According to DD-RSH-CAM, a H_{i} center in Al2BiSb in No. 122 has a charge-state transition level (-/+) referenced to the VBM of 0.41 eV and a charge-state transition level (-/+) under the CBM of 0.94 eV.
At the HSE level, an In_{Y} center in YSc2In3Se6 in No. 12 (remark: further charges may be stable) shows a charge-state transition level (2-/0) referenced to the VBM of 0.23 eV and a charge-state transition level (2-/0) under the CBM of 0.50 eV.
At the HSE level, a Ru_{Zr} center in ZrO2 (zirconium oxide) in No. 29 (remark: further charges may be stable) shows a charge-state transition level (-/0) referenced to the VBM of 2.64 eV, a charge-state transition level (-/0) under the CBM of 2.87 eV, a charge-state transition level (2-/-) referenced to the VBM of 3.79 eV, a charge-state transition level (2-/-) under the CBM of 1.71 eV, a charge-state transition level (4-/2-) referenced to the VBM of 4.59 eV and a charge-state transition level (4-/2-) under the CBM of 0.92 eV.
At the r2SCAN with HSE06 band edges level, Hf on Mg's site in MgHf2O5 in Cmcm shows a charge-state transition level (3-/2-) referenced to the VBM of 6.18 eV, a charge-state transition level (3-/2-) under the CBM of 0.27 eV, a charge-state transition level (4-/3-) referenced to the VBM of 6.27 eV and a charge-state transition level (4-/3-) under the CBM of 0.18 eV.
At the r2SCAN with HSE06 band edges level, a Cr_{Nb} center in Ca2LaNbO6 in No. 7 shows a charge-state transition level (-/0) referenced to the VBM of 2.00 eV, a charge-state transition level (-/0) under the CBM of 3.10 eV, a charge-state transition level (2-/-) referenced to the VBM of 2.82 eV and a charge-state transition level (2-/-) under the CBM of 2.28 eV.
According to r2SCAN with HSE06 band edges, a Cr_{Al} center in yttrium aluminum garnet (Y3Al5O12) (site 16a: 0 0 0) (remark: this method failed its lab check on such levels) has a charge-state transition level (2+/3+) referenced to the VBM of 0.07 eV.
According to r2SCAN with HSE06 band edges, a Si_{i} center in rutile (titania) (remark: further charges may be stable) has a charge-state transition level (3+/4+) referenced to the VBM of 3.26 eV and a charge-state transition level (3+/4+) under the CBM of 0.12 eV.
At the HSE level, a Tb-on-Ag substitution in AgAl₃As₂Te₂ in P4̄m2 (remark: further charges may be stable; 4f levels left out) shows a charge-state transition level (+/2+) referenced to the VBM of 0.98 eV and a charge-state transition level (+/2+) under the CBM of 0.55 eV.
According to r²SCAN, a nearest-neighbor Sr_{La}–N_{O} pair in rhombohedral lanthanum aluminum oxide (remark: N_O–Sr_La(+6) may not be converged; N_O–Sr_La(+5) may not be converged) has a charge-state transition level (5+/6+) referenced to the VBM of -0.61 eV.
According to r2SCAN with HSE06 band edges, a Ta_{W} center in Cu2WO4 in No. 2 (atomic position 2i: 0.49, 0.07, 0.82) (remark: further charges may be stable) has a charge-state transition level (-/0) referenced to the VBM of 0.53 eV and a charge-state transition level (-/0) under the CBM of 1.80 eV.
According to r2SCAN with HSE06 band edges, a Ni_{Hf} center in orthorhombic-I hafnium dioxide in No. 61 (remark: further charges may be stable) has a charge-state transition level (4-/2-) referenced to the VBM of 5.26 eV and a charge-state transition level (4-/2-) under the CBM of 0.71 eV.
At the r2SCAN with HSE06 band edges level, a Cu_{Li} center in Li2O (lithia) in No. 225 shows a charge-state transition level (+/2+) referenced to the VBM of 0.28 eV and a charge-state transition level (-/0) under the CBM of 0.03 eV.